{"formula": "clean Mo(110) surface", "case": "C atom (bonded to 3 H and Pt, and to 2 Mo of the surface) of intact adsorbed Pt(MeCp)Me3, adsorbed at an areal density of 0.89/nm²", "xc": "r2SCAN ΔSCF on r2SCAN+rVV10 geometries", "remark": "not checked against measurements; partly dissociated, with a bond stretched by over 18%", "C 1s XPS chemical shift vs. C bonded to 3 H and Pt in gas-phase (MeCp)PtMe3 (adsorbate-free surface work function added) [eV]": -0.69, "initial-state part of the C 1s shift (relative to C bonded to 3 H and Pt in gaseous Pt(MeCp)Me3, after adding the adsorbate-free surface's work function) [eV]": 1.96, "final-state (screening) part of the C 1s shift (relative to C bonded to 3 H and Pt in gaseous Pt(MeCp)Me3, after adding the adsorbate-free surface's work function) [eV]": -2.65}
{"formula": "low-cristobalite SiO₂ (101) facet terminated by single silanols at 4.9/nm²", "case": "C atom (in C4H10AlO4; bonded to 3 H and O) of the adsorbed product of the step O-AlMe(OiPr)* + O3 → O-Al(OiPr)(OOOMe)* (earlier: AlMe2(OiPr) monomer binds at O-H and loses Me as CH4), adsorbed at an areal density of 0.61/nm²", "xc": "r2SCAN ΔSCF on r2SCAN+rVV10 geometries", "remark": "not checked against measurements; the product may have lower forms", "C 1s core-level shift with respect to C bound to 3 H and Al in gaseous dimethylaluminum isopropoxide [eV]": 3.10, "initial-state part of the C 1s shift (relative to C bonded to 3 H and Al in gaseous AlMe2(OiPr)) [eV]": 3.25, "final-state (screening) part of the C 1s shift (relative to C bonded to 3 H and Al in gaseous AlMe2(OiPr)) [eV]": -0.15}
{"formula": "clean Ru(0001) surface", "case": "C atom (in C3H7Cl2Si; bonded to 2 H, C and Si) of reacted Si(nPr)Cl3 (split into C3H7Cl2Si (on Ru) and Cl (on Ru)), adsorbed at an areal density of 0.99/nm²", "xc": "RPBE ΔSCF on r2SCAN+rVV10 geometries", "remark": "not checked against measurements; other products may be lower", "core-level C 1s binding-energy shift (relative to C bonded to 2 H, C and Si in gaseous Si(nPr)Cl3, after adding the adsorbate-free surface's work function) [eV]": -1.66}
{"formula": "clean Si(100)-p(2×2) with buckled dimers", "case": "C atom (bonded to O and S, and to Si of the surface) of intact adsorbed COS, adsorbed at an areal density of 0.85/nm²", "xc": "HSE06 ΔSCF on r2SCAN+rVV10 geometries", "remark": "not checked against measurements; partly dissociated, with a bond stretched by over 18%; less sure, as electrons probably drifted into a level that the hole pulls down", "C 1s core-electron binding energy shift (ΔCEBE) relative to the C with bonded neighbours O and S in COS vapour [eV]": -4.08}
{"formula": "OH-terminated amorphous Al₂O₃ (7.2 OH nm⁻²)", "case": "C atom (bonded to O and 2 C; one of 2 alike) of intact adsorbed acetylacetone (enol), adsorbed at an areal density of 0.90/nm²", "xc": "HSE06 ΔSCF on r2SCAN+rVV10 geometries", "remark": "not checked against measurements; one small patch, and a learned potential made the glass; the surface is metastable, as it has a lower form; less sure, as electrons probably drifted into a level that the hole pulls down", "C 1s photoelectron peak shift on the binding-energy scale, measured from C bonded to O and 2 C in Hacac vapour with heavy neighbours 1.31, 1.38 and 1.49 Å away [eV]": 0.34}
{"formula": "HfO₂(-111) (monoclinic, clean surface)", "case": "C atom (bonded to H, N and C; one of 2 alike) of intact adsorbed pyridine, adsorbed at an areal density of 0.76/nm²", "xc": "PBEsol ΔSCF on r2SCAN+rVV10 geometries", "remark": "not checked against measurements", "core-level C 1s binding-energy shift (relative to C bonded to H, N and C in gaseous pyridine) [eV]": 0.01}
{"formula": "Ir(111) with a quarter monolayer of O adsorbed at fcc hollows in a (2×2) pattern", "case": "C atom (in C14H17Ru; bonded to 3 C and Ru; one of 2 alike) of the adsorbed product of the step Ru(EtCp)2 → C14H17Ru* + H* (Ru(EtCp)2 dissociates at a C-H bond of an ethyl's CH3), adsorbed at an areal density of 0.98/nm²", "xc": "r2SCAN ΔSCF on r2SCAN+rVV10 geometries", "remark": "not checked against measurements; the product may have lower forms", "core-level C 1s binding-energy shift (relative to C bonded to 3 C and Ru in gaseous Ru(EtCp)2, after adding the adsorbate-free surface's work function) [eV]": -0.26, "initial-state part of the C 1s shift (relative to C bonded to 3 C and Ru in gaseous Ru(EtCp)2, after adding the adsorbate-free surface's work function) [eV]": 1.26, "final-state (screening) part of the C 1s shift (relative to C bonded to 3 C and Ru in gaseous Ru(EtCp)2, after adding the adsorbate-free surface's work function) [eV]": -1.52}
{"formula": "bare, unpassivated (110) RuAl", "case": "C atom (in C2H5Zn; bonded to 3 H and C) of reacted ZnEt2 (split into C2H5Zn (on Ru) and C2H5 (on Ru)), adsorbed at an areal density of 1.00/nm²", "xc": "r2SCAN ΔSCF on r2SCAN+rVV10 geometries", "remark": "not checked against measurements; other products may be lower; a charge-transfer final state, so the main line may lie higher", "shift in carbon 1s binding energy from that of C bonded to 3 H and C in diethylzinc (DEZ) vapor, once the pre-adsorption surface work function is added [eV]": -1.24, "final-state (screening) part of the C 1s shift (relative to C bonded to 3 H and C in gaseous ZnEt2, after adding the adsorbate-free surface's work function) [eV]": -1.83}